Calculated properties

ωB97M-V/SMD//B3LYP-D4 run on third transition state in the aqueous cleavage of the Si-Si bond of Si(OH)3-SiH3 (a cluster model of silicon) by F⁻, no further explicit waters, etchant at 1 mol/L, associative path; at this point: H transfer finished: IAO partial charge of the central Si = 1.98 e, leaving Si atom charge (IAO) = -0.08 e
RPBE on rescaled r2SCAN geometries run on hexagonal Si2Ta (P6_222, #180), free-standing [2-1-10] NW (diameter 0.48 nm), 6 atoms/cell, cell formula Ta2Si4 (remark: this method missed its lab check on elements' work functions; partly reconstructed from the ideal cut; counted from a Fermi level inside its gap) finished: electron work function = 4.23 eV
rev-vdW-DF2//r2SCAN+rVV10 run on ruthenium (0001) surface, bare before adsorption, with 5.3 × 10¹⁴ O atoms/cm² adsorbed, removal of one surface atom as Ru(g), A = 0.76 nm² per surface cell (remark: not checked against measurements; an upper bound) finished: energy of removal at the most favourable site found, using surface ligands where any are needed = 8.46 eV
HSE06 run on tetragonal HfO2 (P4_2/nmc, #137), O-site H (remark: the carriers may be the host's own; a further charge may be stable; this method missed its lab check) finished: highest stable charge q = 3 e, lowest stable net charge = 1 e
PBEsol ΔSCF on r2SCAN+rVV10 geometries run on bare (110) face of NiAl, surface Al atom (bonded to 8 Ni and 5 Al, and to C of the adsorbate; 2.0 Å below the adsorbate-free surface's top heavy atom) beside reacted CF (split into C (on Al and Ni) and F (on Al)), at a coverage of 1.08/nm² (remark: its lab check passed, but had no case like this; other products may be lower) finished: ΔBE(Al 2p3/2) vs. the substrate peak = 0.19 eV
r2SCAN on HSE06 geometries run on wurtzite AlN (P6_3mc, #186), defect pair of N-site O and a H interstitial, charge +1, spin 1/2, about Cs symmetry, nucleus: N with 4 Al at 1.89 to 1.91 Å and 1 H at 2.08 Å, 2.08 Å from the atom with the most spin, mean of 2 alike (remark: this charge is never the stable one) finished: quadrupolar coupling constant C_Q for nitrogen-14 = 0.45 MHz, Voronoi spin population of the atom = 0.087 electrons
r²SCAN run on amorphous InGaZnO4, Ga atom (neighbours O at 1.81, 1.81 and 1.84 Å; nearest metal Ga at 2.99 Å; 1.78 Å from the defect) at an O vacancy (charge +1; the missing O was bonded to 2 Ga and 1 Zn; nearest metals Ga at 1.7 Å, Ga at 1.8 Å, Zn at 2.0 Å, In at 3.7 Å and Zn at 3.8 Å) (remark: a learned potential made the glass; this form is never the stable one in HSE06) finished: spin-up minus spin-down s-electron count in the atomic PAW sphere = 0.040 electrons, p contribution to the atom's net spin in its projector augmented-wave (PAW) sphere = 0.053 electrons, on-site d spin population (PAW sphere) = 0.011 electrons
ωB97M(2)//PBE0-D3(BJ) run on gas-phase reaction Ir(allyl)(C2H4)2 → Ir(C2H4)2 + allyl (remark: not checked against measurements; far from the other functionals) finished: enthalpy of bond dissociation at 298 K = 299.4 kJ mol⁻¹
r²SCAN run on a-InGaZnO (In:Ga:Zn = 2:1:1), Ga atom (bonded to 4 O; 3.72 Å from the defect) at interstitial H (charge -1; as H on metal; nearest metals Zn at 1.7 Å, Zn at 1.7 Å, In at 2.5 Å, Ga at 3.0 Å and Zn at 3.2 Å) (remark: not checked against measurements; a learned potential made the glass; usually not the lowest form at this charge; without the cell's charged background, about 0.2 eV higher per unit of positive charge; with the core hole its sign may differ) finished: initial-state chemical shift of the Ga 1s binding energy from its mean in the defect-free film = -0.36 eV, Ga 1s BE shift (initial state only, same atom, defective minus pristine) = -0.11 eV
r²SCAN run on Rh (Fm-3m), free-standing 0.67 nm thick (110) film, 5 atomic layers, with 9.8 F atoms/nm² adsorbed in an ordered layer on the top face, 300 K, current along [1-10] (remark: not checked against measurements; magnetic here, unlike the bulk, perhaps spuriously; functionals differ widely on its moments) finished: ballistic conductance per unit width at E − E_F = -0.2 eV = 12.6 G₀/nm, ballistic conductance per unit width at E − E_F = -0.1 eV = 12.3 G₀/nm, ballistic conductance per unit width at E − E_F = +0.1 eV = 11.5 G₀/nm, ballistic conductance per unit width at E − E_F = +0.2 eV = 12.1 G₀/nm
ωB97M-V//ωB97X-D3(BJ) run on gas-phase ion-pair formation e⁻ + Ir(thd) → Ir⁻ + thd⁺ (rearranged) + e⁻, thd: 2,2,6,6-tetramethyl-3,5-heptanedionato (remark: not checked against measurements) finished: 0 K thermochemical threshold energy = 7.84 eV
HSE06 run on wz-Al0.67Sc0.33N with Hf and compensating vacancies on 6.25% and 2.08% of the cation lattice sites, respectively, zero stress, one Al28Sc16Hf3N48 special quasirandom structure (SQS), single-domain (remark: not checked against measurements) finished: elastic constant C11 = 291 GPa, elastic constant C12 = 149 GPa, elastic constant C13 = 130 GPa, elastic constant C33 = 187 GPa, elastic constant C44 = 105 GPa